First-principles data

Task: estimate the r²SCAN result for C at the coincidence interface of Al(111) with Al2-terminated α-Al2O3(0001) (substituting for Al on the interface plane, one solute atom per 0.83 nm², matched at 3:1 surface cells, rotated by 30°, Al2O3 strained by 2.8% and 2.8%) (remark: not checked against measurements; an idealized interface, with no sites tried inside the Al2O3; the interface's composition is only metastable; an atom of the other material was displaced; the solute relaxes over 1 Å off that site).
Answer: solute segregation energy, referenced to an interstitial site in bulk Al (negative values favour segregation) -1.67 eV

Q: What does r²SCAN give for O at the Σ3 (111)[1-10] symmetric tilt grain boundary in fcc Al (most stable interstitial site, one solute atom per 0.83 nm²) (remark: this method missed its lab check)?
A: The solute segregation energy, referenced to an interstitial site in bulk Al (negative values favour segregation) is -0.01 eV.